Simulation summary

HSE06 predicts that B4 Ca1 Y1 (P6/mmm, hexagonal) has a formation energy from the elements of -0.37 eV atom⁻¹.

PBEsol predicts that Ga1 Hf2 N1 (P63/mmc, hexagonal) has a formation energy from the elements of -1.23 eV atom⁻¹.

rSCAN gives Ag1 Mo4 Ta1 W2 (P4/mmm, tetragonal) (remark: doubtful: it includes the strain energy of another functional's geometry) a formation energy from the elements of 0.23 eV atom⁻¹.

mBEEF gives Ag4 Br1 Cl3 (Amm2, orthorhombic) a formation energy from the elements of -0.60 eV atom⁻¹.